We ran r²SCAN on Re substituting for In in hexagonal InGaO3 [P63/mmc] (1 in 8) and found that its a-axis length is 3.322 angstrom, its lattice parameter c is 12.07 angstrom, its mean distance between the dopant and its 6 nearest neighbours is 2.053 angstrom and its relative change in volume per atom is 0.298 %.
When TaWB [P4/mbm] is calculated with r²SCAN, the average volume per atom is 13 Å³/atom.
We ran r²SCAN+D3(BJ)-ATM+SOC on a neutral Sr vacancy (next to 3 La, 12 Pt and 1 Sr) in Sr3LaPt8 [Cm] (36-atom cell, from the pure elements) (remark: doubtful: it includes the strain energy of another functional's geometry) and found that its formation enthalpy is 1.8 eV.
We ran LDA on a free-standing 2D crystal of TaW$_{2}$S$_{4}$Se$_{2}$ [Cm] (1-layer slab) (remark: doubtful: it includes the strain energy of another functional's geometry) and found that its E$_{form}$ is -0.9 eV atom⁻¹.